DFT results

Au₄In (space group C2/m, No. 12)
functional: DFT (r2SCAN)
unit cell dimension a: 9.361 Å
length of lattice vector b: 4.151 Å
cell parameter along the c axis: 6.619 Å

ordered In₀.₆₂₅Ga₀.₃₇₅P (space group Cm, No. 8), Sn_In defect (site 3 of 5), 1 out of 15
functional: DFT (r2SCAN)
unit cell dimension a: 7.050 Å
length of lattice vector b: 4.069 Å
cell parameter along the c axis: 26.68 Å
average distance from the dopant site to its 4 nearest neighbors: 2.539 Å
relative change in mean atomic volume: 0.651 %

β-yttrium pyrosilicate, W_Y defect, 1 out of 6
functional: hybrid DFT (HSE06)
unit cell dimension a: 6.819 Å
length of lattice vector b: 8.906 Å
cell parameter along the c axis: 4.710 Å
average distance from the dopant site to its 6 nearest neighbors: 2.142 Å
relative change in mean atomic volume: -2.134 %

Sr₃BiO₆ (space group R3̄, No. 148), Sn_Bi defect, 1 out of 4
functional: DFT (r2SCAN)
unit cell dimension a: 6.196 Å
cell parameter along the c axis: 14.73 Å
average distance from the dopant site to its 6 nearest neighbors: 2.058 Å
relative change in mean atomic volume: -0.668 %

TiS (space group P-6m2), Re substituting for Ti, 1 in 18
functional: DFT (r2SCAN)
unit cell dimension a: 3.262 Å
cell parameter along the c axis: 3.199 Å
average distance from the dopant site to its 6 nearest neighbors: 2.479 Å
relative change in mean atomic volume: -0.601 %

Ta₃TeI₇ (space group P6₃mc, No. 186), Br_I defect (site 2 of 3), 1 out of 28
functional: r2SCAN+D3(BJ)
unit cell dimension a: 7.614 Å
cell parameter along the c axis: 14.03 Å
average distance from the dopant site to its 2 nearest neighbors: 2.564 Å
relative change in mean atomic volume: -0.478 %

MoIr₃ (space group P6₃/mmc, No. 194), Lu_Mo defect, 1 out of 6
functional: DFT (r2SCAN)
unit cell dimension a: 5.527 Å
cell parameter along the c axis: 4.419 Å
average distance from the dopant site to its 12 nearest neighbors: 2.799 Å
relative change in mean atomic volume: 1.599 %

RuCoAl (space group Cmcm, No. 63)
functional: DFT-PBEsol
unit cell dimension a: 4.180 Å
length of lattice vector b: 8.512 Å
cell parameter along the c axis: 4.242 Å
ρ_calc: 8.229 g cm⁻³
mean nearest-neighbour distance: 2.454 Å
shortest interatomic contact: 2.411 Å

SrY₄Se₅ (space group R3̄m, No. 166), Lu_Y defect (site 2 of 2), with 25% lutetium
functional: DFT (r2SCAN)
unit cell dimension a: 4.117 Å
cell parameter along the c axis: 50.35 Å
average distance from the dopant site to its 6 nearest neighbors: 2.835 Å
relative change in mean atomic volume: -1.606 %

TiNbSn4 (space group I4/mcm), Mo substituting for Nb, 1 in 4
functional: DFT (r2SCAN)
unit cell dimension a: 6.916 Å
cell parameter along the c axis: 11.24 Å
average distance from the dopant site to its 10 nearest neighbors: 2.874 Å
relative change in mean atomic volume: -1.084 %

CdAs₂ (cadmium diarsenide) (space group I4₁22, No. 98), Sb_As defect, 1 out of 16
functional: DFT (r2SCAN)
unit cell dimension a: 8.093 Å
cell parameter along the c axis: 4.734 Å
average distance from the dopant site to its 4 nearest neighbors: 2.744 Å
relative change in mean atomic volume: 1.515 %

Mg₂InPN₄ (space group Pmn2₁, No. 31)
functional: DFT (r2SCAN)
unit cell dimension a: 6.429 Å
length of lattice vector b: 5.653 Å
cell parameter along the c axis: 5.227 Å
ρ_calc: 4.378 g cm⁻³
mean nearest-neighbour distance: 1.810 Å
mean separation ⟨d⟩ between phosphorus and its 4 closest neighbors: 1.659 Å

Rh₃Ni₂ (space group I4/mmm, No. 139)
functional: DFT (r2SCAN)
unit cell dimension a: 2.656 Å
cell parameter along the c axis: 17.70 Å

FeTi₂Si₂ (space group C2/m, No. 12)
functional: DFT (r2SCAN)
unit cell dimension a: 9.324 Å
length of lattice vector b: 3.770 Å
cell parameter along the c axis: 8.922 Å
ρ_calc: 4.979 g cm⁻³
mean nearest-neighbour distance: 2.362 Å
angle β between the conventional lattice vectors a and c: 117.9 deg

BiSb₅Te₉ (space group P3m1, No. 156)
functional: r2SCAN+D3(BJ)
unit cell dimension a: 4.299 Å
cell parameter along the c axis: 31.00 Å

YFe₂Ge₂ (space group I4/mmm, No. 139), Ru_Fe defect, 1 out of 10
functional: DFT-PBEsol
remark: doubtful
unit cell dimension a: 3.974 Å
cell parameter along the c axis: 9.933 Å
average distance from the dopant site to its 4 nearest neighbors: 2.388 Å
relative change in mean atomic volume: 1.373 %

Ca₅Zn₂Sb (space group Fmmm, No. 69)
functional: DFT (r2SCAN)
unit cell dimension a: 11.32 Å
length of lattice vector b: 11.32 Å
cell parameter along the c axis: 14.68 Å

TiMoB₄ (space group P6/mmm, No. 191), O_B defect, 1 out of 16
functional: DFT (r2SCAN)
unit cell dimension a: 3.053 Å
cell parameter along the c axis: 6.543 Å
average distance from the dopant site to its 3 nearest neighbors: 1.915 Å
relative change in mean atomic volume: 2.604 %

NaLa2TlTe4 (space group P2/m), Co substituting for Tl, 1 in 4
functional: DFT (r2SCAN)
unit cell dimension a: 8.091 Å
length of lattice vector b: 4.681 Å
cell parameter along the c axis: 8.218 Å
average distance from the dopant site to its 6 nearest neighbors: 2.848 Å
relative change in mean atomic volume: -0.631 %

Ti₃Sn (space group Pm3̄m, No. 221), Cd_Sn defect, 1 out of 8
functional: DFT (r2SCAN)
unit cell dimension a: 4.150 Å
average distance from the dopant site to its 12 nearest neighbors: 2.937 Å
relative change in mean atomic volume: -0.327 %

La₄SbP₂Se (space group P2/m, No. 10)
functional: DFT (r2SCAN)
unit cell dimension a: 7.563 Å
length of lattice vector b: 4.370 Å
cell parameter along the c axis: 7.644 Å

TaW₂MoS₈ (space group P1, No. 1)
functional: r2SCAN+D3(BJ)
unit cell dimension a: 3.210 Å
length of lattice vector b: 5.566 Å
cell parameter along the c axis: 12.67 Å

ZnV₂O₆ (zinc metavanadate) (space group Amm2, No. 38)
functional: DFT (r2SCAN)
unit cell dimension a: 5.144 Å
length of lattice vector b: 5.380 Å
cell parameter along the c axis: 9.646 Å

KVCl6 (space group F-43m)
functional: DFT (r2SCAN)
unit cell dimension a: 9.696 Å

BaCuO₄ (space group P1̄, No. 2)
functional: hybrid DFT (HSE06)
unit cell dimension a: 4.732 Å
length of lattice vector b: 6.175 Å
cell parameter along the c axis: 6.089 Å
ρ_calc: 5.074 g cm⁻³
mean nearest-neighbour distance: 1.760 Å
mean separation ⟨d⟩ between barium and its 6 closest neighbors: 2.720 Å

Ni₄Ag₃In₃ (space group P3̄m1, No. 164)
functional: DFT (r2SCAN)
unit cell dimension a: 4.290 Å
cell parameter along the c axis: 10.42 Å

orthorhombic magnesium metasilicate perovskite, H_O defect (4-fold site), 1 out of 24
functional: hybrid DFT (HSE06)
unit cell dimension a: 4.934 Å
length of lattice vector b: 6.952 Å
cell parameter along the c axis: 4.762 Å
average distance from the dopant site to its 4 nearest neighbors: 1.968 Å
relative change in mean atomic volume: 1.040 %

LaAu₄Ag₂ (space group I4/mmm, No. 139)
functional: DFT (r2SCAN)
unit cell dimension a: 7.236 Å
cell parameter along the c axis: 5.406 Å

Mo₁₀Si₅P (space group I422, No. 97), Sb_Si defect (next to 8 Mo and 2 P), 1 out of 15
functional: DFT (r2SCAN)
unit cell dimension a: 9.655 Å
cell parameter along the c axis: 4.925 Å
average distance from the dopant site to its 10 nearest neighbors: 2.670 Å
relative change in mean atomic volume: 1.594 %

cubic rubidium cadmium fluoride (space group Pm3̄m, No. 221), Ag_Cd defect, 1 out of 7
functional: DFT (r2SCAN)
unit cell dimension a: 4.421 Å
average distance from the dopant site to its 6 nearest neighbors: 2.211 Å
relative change in mean atomic volume: -0.464 %

Co₂Pt₃ (space group I4/mmm, No. 139)
functional: DFT-PBEsol
unit cell dimension a: 2.685 Å
cell parameter along the c axis: 18.58 Å

Hf₂CrIr (space group P4/mmm, No. 123)
functional: DFT (r2SCAN)
unit cell dimension a: 3.234 Å
cell parameter along the c axis: 6.506 Å
ρ_calc: 14.68 g cm⁻³
mean nearest-neighbour distance: 2.800 Å
mean separation ⟨d⟩ between hafnium and its 14 closest neighbors: 2.992 Å